Crystal	System	Theory	Remark	Result
N diffusion along the Σ11 (332)[1-10] symmetric tilt grain boundary in bcc Mo	-	RPBE	the same calculation in r2SCAN missed its lab check	energy of the substitutional N above the most stable state of N there 2.11 eV; energy of the interstitial N above the most stable state of N there 0.00 eV
N diffusion along the Σ9 (221)[1-10] STGB in fcc Rh	-	DFT-PBEsol	the same calculation in r2SCAN missed its lab check	energy of the substitutional N above the most stable state of N there 1.25 eV; energy of the interstitial N above the most stable state of N there 0.00 eV
N diffusion along the coincidence interface of Cu(111) with Ta-terminated trigonal Ta2N(0001)	matched at 13:9 surface cells, rotated by 13.9°, Ta2N strained by -1.2% and -1.2%	DFT-r2SCAN	this method missed its lab check; an idealized interface	energy of the substitutional N above the most stable state of N there 0.27 eV
grain-boundary diffusion of N along the (10-13)[1-210] symmetric tilt boundary of hcp Ru	-	DFT-PBEsol	the same calculation in r2SCAN missed its lab check	energy of the substitutional N above the most stable state of N there 1.55 eV; energy of the interstitial N above the most stable state of N there 0.00 eV